First-principles data

1. Ge(C3H2O4)(OH)3(H2O)⁻ (aq), distorted octahedral, singlet, ligand bound by 2 carboxyl O; ligand, in any protonation state: malonate: ωB97M-V/SMD//B3LYP-D4 with no outer waters minimum Wiberg bond order between Ge and a carboxyl O of the ligand 0.47, Ge–O(ligand carboxyl) Wiberg bond order (max.) 0.48, Ge–hydroxido Wiberg BO 0.66, Wiberg bond index (WBI) of the Ge–water bond 0.24